Within DFT-r2SCAN, tetragonal ordered Cd0.5Zn0.5GeP2 in I-4, #82 (remark: signs depend on the cell's orientation) is found to have an electronic part of the linear electro-optic coefficient r63 of -3.87 pm/V, an electronic part of the linear electro-optic coefficient r41 of -3.77 pm/V, an electronic part of the linear electro-optic coefficient r13 of -0.12 pm/V and an electronic part of the linear electro-optic coefficient r51 of -0.12 pm/V.